{"compound": "Ga at the Σ3 (111)[1-10] symmetric tilt grain boundary of bcc Mo", "system": "solute coverage of one atom per 0.69 nm²", "method": "RPBE", "remark": "the same calculation in r2SCAN missed its lab check", "segregation energy from a substitutional site in bulk Mo (negative if bound) (most stable site) [eV]": -0.47}